Simulation summary

SnInZn$_2$Pd$_4$ (space group P4/mmm, No. 123) by r²SCAN -> elastic stiffness constant C$_{11}$ 207 GPa, elastic stiffness constant C$_{12}$ 91.5 GPa, elastic stiffness constant C$_{13}$ 138 GPa, elastic stiffness constant C$_{33}$ 161 GPa, elastic stiffness constant C$_{44}$ 54.4 GPa, elastic stiffness constant C$_{66}$ 9.3 GPa
BaZn2SbAs (space group P4/nmm) by r²SCAN -> elastic stiffness constant C$_{11}$ 83.4 GPa, elastic stiffness constant C$_{12}$ 57.7 GPa, elastic stiffness constant C$_{13}$ 27.8 GPa, elastic stiffness constant C$_{33}$ 93.1 GPa, elastic stiffness constant C$_{44}$ 32.8 GPa, elastic stiffness constant C$_{66}$ 16.1 GPa
MoTa (space group Cmmm, No. 65) by r²SCAN -> elastic stiffness constant C$_{44}$ 104 GPa, elastic stiffness constant C$_{55}$ 95.8 GPa, elastic stiffness constant C$_{66}$ 38.6 GPa
CrAgF$_6$ (space group P$\bar{1}$, No. 2) by r2SCAN+U+rVV10 -> elastic stiffness constant C$_{44}$ 21.7 GPa, elastic stiffness constant C$_{55}$ 38.4 GPa, elastic stiffness constant C$_{66}$ 21.1 GPa, elastic stiffness constant C$_{14}$ -13.5 GPa, elastic stiffness constant C$_{15}$ 15.0 GPa, elastic stiffness constant C$_{16}$ 0.4 GPa
AuRhZr (space group I4mm, No. 107) by r²SCAN (remark: elastically unstable) -> elastic stiffness constant C$_{11}$ 164 GPa, elastic stiffness constant C$_{12}$ 219 GPa, elastic stiffness constant C$_{13}$ 125 GPa, elastic stiffness constant C$_{33}$ 240 GPa, elastic stiffness constant C$_{44}$ 61.7 GPa, elastic stiffness constant C$_{66}$ 101 GPa
Cs$_5$GeP$_3$ (space group Pnma, No. 62) by r2SCAN+rVV10 -> elastic stiffness constant C$_{44}$ 7.1 GPa, elastic stiffness constant C$_{55}$ 6.8 GPa, elastic stiffness constant C$_{66}$ 9.5 GPa
Ga$_4$Ni$_2$La$_3$ (space group C2/m, No. 12) by r²SCAN -> elastic stiffness constant C$_{46}$ 1.0 GPa
Sr2NdBiO6 (space group P21/c) by r²SCAN -> elastic stiffness constant C$_{44}$ 61.4 GPa, elastic stiffness constant C$_{55}$ 50.8 GPa, elastic stiffness constant C$_{66}$ 71.5 GPa, elastic stiffness constant C$_{15}$ -0.3 GPa, elastic stiffness constant C$_{25}$ 9.1 GPa, elastic stiffness constant C$_{35}$ -10.3 GPa
ZnMg$_5$O$_6$ (space group C2/m, No. 12) by r²SCAN -> elastic stiffness constant C$_{46}$ -23.8 GPa
InRhNiMn (space group F$\bar{4}$3m, No. 216) by r²SCAN -> elastic stiffness constant C$_{11}$ 207 GPa, elastic stiffness constant C$_{12}$ 134 GPa, elastic stiffness constant C$_{44}$ 95.4 GPa
Ba3Al2Si4 (space group C2/m) by r²SCAN -> elastic stiffness constant C$_{11}$ 101 GPa, elastic stiffness constant C$_{12}$ 27.9 GPa, elastic stiffness constant C$_{13}$ 24.2 GPa, elastic stiffness constant C$_{22}$ 113 GPa, elastic stiffness constant C$_{23}$ 31.3 GPa, elastic stiffness constant C$_{33}$ 115 GPa
AlInO$_3$ (space group R$\bar{3}$, No. 148) by r²SCAN -> elastic stiffness constant C$_{11}$ 374 GPa, elastic stiffness constant C$_{12}$ 160 GPa, elastic stiffness constant C$_{13}$ 121 GPa, elastic stiffness constant C$_{33}$ 343 GPa, elastic stiffness constant C$_{44}$ 87.8 GPa, elastic stiffness constant C$_{14}$ 15.2 GPa
RuAs$_3$O$_9$ (space group P$\bar{1}$, No. 2) by r²SCAN -> elastic stiffness constant C$_{11}$ 68.8 GPa, elastic stiffness constant C$_{12}$ 7.5 GPa, elastic stiffness constant C$_{13}$ 19.3 GPa, elastic stiffness constant C$_{22}$ 29.7 GPa, elastic stiffness constant C$_{23}$ 7.4 GPa, elastic stiffness constant C$_{33}$ 56.0 GPa
InAu$_3$Sr$_2$Ge$_4$ (space group P$\bar{4}$m2, No. 115) by r²SCAN -> elastic stiffness constant C$_{11}$ 103 GPa, elastic stiffness constant C$_{12}$ 50.7 GPa, elastic stiffness constant C$_{13}$ 63.6 GPa, elastic stiffness constant C$_{33}$ 117 GPa, elastic stiffness constant C$_{66}$ 26.1 GPa
ZnCu$_4$Ca$_2$Ge$_3$ (space group P$\bar{4}$m2, No. 115) by r²SCAN -> elastic stiffness constant C$_{11}$ 154 GPa, elastic stiffness constant C$_{12}$ 26.0 GPa, elastic stiffness constant C$_{13}$ 71.9 GPa, elastic stiffness constant C$_{33}$ 134 GPa, elastic stiffness constant C$_{44}$ 40.8 GPa, elastic stiffness constant C$_{66}$ 29.9 GPa
Cr$_2$ZnBaO$_8$ (space group R$\bar{3}$, No. 148) by r²SCAN -> elastic stiffness constant C$_{11}$ 111 GPa, elastic stiffness constant C$_{12}$ 35.4 GPa, elastic stiffness constant C$_{13}$ 38.9 GPa, elastic stiffness constant C$_{33}$ 67.1 GPa, elastic stiffness constant C$_{44}$ 35.9 GPa, elastic stiffness constant C$_{14}$ 11.1 GPa